Crystal	Space group	System	Theory	Remark	Formation energy [eV]
monoclinic HCuTlSO<sub>5</sub>	#11	V<sub>O</sub><sup>×</sup> (site 1 of 4), pure-element reservoirs, 36-atom supercell	MACE-MPA-0 (machine-learned potential)	-	2.96
monoclinic NiCu<sub>2</sub>Al	#8	V<sub>Cu</sub><sup>×</sup> (next to 3 Al and 9 Cu), pure-element reservoirs, 36-atom supercell	PET-OMat-S (machine-learned potential)	-	1.09
rhombohedral Pt<sub>2</sub>AgSn<sub>4</sub>	#166	Pt<sub>Sn</sub><sup>×</sup> (6-fold site), pure-element reservoirs, 28-atom supercell	r²SCAN	doubtful: it includes the strain energy of another functional's geometry	0.77
monoclinic K<sub>2</sub>SrThS<sub>4</sub>	#10	V<sub>K</sub><sup>×</sup> (site 1 of 2), pure-element reservoirs, 48-atom supercell	r²SCAN	-	3.90
orthorhombic GaAl<sub>5</sub>N<sub>6</sub>	#38	V<sub>N</sub><sup>×</sup> (site 2 of 6), pure-element reservoirs, 48-atom supercell	SCAN+rVV10	doubtful: it includes the strain energy of another functional's geometry	6.05
tetragonal KIn<sub>2</sub>ClBr<sub>2</sub>	#139	V<sub>Br</sub><sup>×</sup>, pure-element reservoirs, 30-atom supercell	optB86b-vdW	doubtful: it includes the strain energy of another functional's geometry	3.17
tetragonal NiNbO<sub>4</sub>	#109	V<sub>O</sub><sup>×</sup> (next to 1 Nb and 2 Ni), pure-element reservoirs, 36-atom supercell	SOGGA11	doubtful: it includes the strain energy of another functional's geometry	0.66
tetragonal Y<sub>4</sub>CSn<sub>2</sub>	#139	V<sub>Sn</sub><sup>×</sup>, pure-element reservoirs, 35-atom supercell	LDA	doubtful: it includes the strain energy of another functional's geometry	3.71
rhombohedral CoTeS<sub>2</sub>	#166	V<sub>Co</sub><sup>×</sup>, pure-element reservoirs, 28-atom supercell	LDA	doubtful: it includes the strain energy of another functional's geometry	2.01
AuInSb	P3m1	neutral In vacancy, 27-atom cell, from the pure elements	r²SCAN+SOC	doubtful: it includes the strain energy of another functional's geometry	1.07
ThCr2Si2-type BaRu<sub>2</sub>As<sub>2</sub>	-	V<sub>Ru</sub><sup>×</sup>, pure-element reservoirs, 25-atom supercell	optB88-vdW	doubtful: it includes the strain energy of another functional's geometry	0.64
tetragonal BaIrNiAs<sub>2</sub>	#119	V<sub>Ba</sub><sup>×</sup>, pure-element reservoirs, 25-atom supercell	HSE	doubtful: it includes the strain energy of another functional's geometry	2.47
tetragonal CaRuFeSi<sub>2</sub>	#119	V<sub>Si</sub><sup>×</sup>, pure-element reservoirs, 25-atom supercell	PET-OMat-S (machine-learned potential)	-	3.19
ScHfPd6	P63/mmc	neutral Sc-on-Pd antisite (site 2 of 2), 32-atom cell, from the pure elements	GGA-PBEsol	-	0.54
KAlC2O6	R-3	neutral O interstitial, 40-atom cell, from the pure elements	GGA-PBEsol	-	2.04
trigonal Nb<sub>2</sub>V<sub>2</sub>CN<sub>3</sub>	#156	Vac<sub>C</sub><sup>×</sup>, pure-element reservoirs, 32-atom supercell	r²SCAN	-	1.12
tetragonal LaPdGeP	#129	V<sub>La</sub><sup>×</sup>, pure-element reservoirs, 32-atom supercell	r²SCAN+rVV10	-	5.69
double perovskite La<sub>2</sub>CoPtO<sub>6</sub>	-	H<sub>i</sub><sup>×</sup>, pure-element reservoirs, 40-atom supercell	optB88-vdW	doubtful: it includes the strain energy of another functional's geometry	0.78
MgLaCu2Ga2	C2/m	neutral La-on-Cu antisite, 24-atom cell, from the pure elements	optPBE-vdW	doubtful: it includes the strain energy of another functional's geometry	1.90
tetragonal Ti<sub>5</sub>Cu<sub>3</sub>	#123	V<sub>Cu</sub><sup>×</sup> (site 1 of 2), 32-atom host supercell, Cu-rich regime	HSE	doubtful: it includes the strain energy of another functional's geometry	1.49
monoclinic Ti<sub>3</sub>VGeSi<sub>7</sub>	#3	Vac<sub>Si</sub><sup>×</sup> (site 6 of 7), pure-element reservoirs, 36-atom supercell	r²SCAN	-	2.06
monoclinic Cs<sub>2</sub>AsTe<sub>3</sub>	#14	V<sub>Cs</sub><sup>×</sup> (7-fold site), pure-element reservoirs, 24-atom supercell	r²SCAN	-	3.11
monoclinic HPbSeBr	#12	Se<sub>Pb</sub><sup>×</sup>, pure-element reservoirs, 24-atom supercell	mBEEF	doubtful: it includes the strain energy of another functional's geometry	1.60
MgZn5Se2Te4	P3m1	neutral Mg-on-Se antisite (site 2 of 2), 36-atom cell, from the pure elements	GGA-PBEsol	doubtful	3.95
tetragonal KBe<sub>4</sub>As<sub>3</sub>	#123	V<sub>Be</sub><sup>×</sup>, pure-element reservoirs, 32-atom supercell	r²SCAN	doubtful	1.02
cubic MgZrRhZn	#216	Zr<sub>Zn</sub><sup>×</sup>, pure-element reservoirs, 32-atom supercell	GGA-PBEsol	-	0.83
monoclinic CdSn<sub>3</sub>Zn<sub>2</sub>O<sub>6</sub>	#8	O<sub>i</sub><sup>×</sup>, pure-element reservoirs, 24-atom supercell	vdW-DF-cx	doubtful: it includes the strain energy of another functional's geometry	-0.72
cubic PbPo	#225	Pb<sub>Po</sub><sup>×</sup>, 32-atom host supercell, Po-rich regime	r²SCAN	doubtful	2.46
tetragonal Ca<sub>2</sub>Ni<sub>4</sub>InSb<sub>3</sub>	#115	V<sub>Ca</sub><sup>×</sup>, pure-element reservoirs, 30-atom supercell	MACE-MPA-0 (machine-learned potential)	-	2.96
ScZrS	P4/nmm	neutral Sc-on-Zr antisite, 24-atom cell, from the pure elements	TM	doubtful: it includes the strain energy of another functional's geometry	-0.24
rhombohedral ordered Cd<sub>0.5</sub>Zn<sub>0.5</sub>O	#160	Zn<sub>Cd</sub><sup>×</sup> (site 2 of 2), pure-element reservoirs, 32-atom supercell	GGA-PBEsol	-	-0.96
Y6RhZn	C2/m	neutral Zn vacancy, 32-atom cell, from the pure elements	HSE	doubtful: it includes the strain energy of another functional's geometry	0.77